DFT results

GaHgSbTe (space group #25) by r2SCAN+rVV10 -> modulus of rigidity 19 GPa, Young modulus 51 GPa
MgAs2O6 (space group P-31m) by DFT (r2SCAN) -> modulus of rigidity 91 GPa, Young modulus 227 GPa
BaPtSb (space group #187) by DFT (r2SCAN) -> modulus of rigidity 24 GPa, Young modulus 65 GPa
CaCu$_{2}$Si$_{2}$ (space group #139) by r2SCAN+rVV10 -> modulus of rigidity 63 GPa, Young modulus 157 GPa
Ba7Ir6O19 (space group C2/m) by DFT (r2SCAN) -> modulus of rigidity 48 GPa, Young modulus 125 GPa
InO$_{4}$Ru (space group #109) by DFT (r2SCAN) -> modulus of rigidity 58 GPa, Young modulus 159 GPa
BaZnO2 (space group Cmcm) by DFT (r2SCAN) -> modulus of rigidity 49 GPa, Young modulus 126 GPa
CuO$_{2}$Pd (space group #131) by DFT (r2SCAN) -> modulus of rigidity 41 GPa, Young modulus 113 GPa